α-cristobalite SiO2(101) slab bearing 4.9 single silanols (≡Si-OH) per square nanometer of surface, band of the O-H stretch of weakly hydrogen-bonded OH bonded to Si (2 modes per cell) at the reacting site before the step O-HfCl3* + HCOOH → O-HfCl2(O2CH)* + HCl (earlier: HfCl4 binds at O-H and loses Cl as HCl), lateral cell size 1.6 nm²; rev-vdW-DF2; ⟨d⟩ of the stretching bonds 0.974 angstrom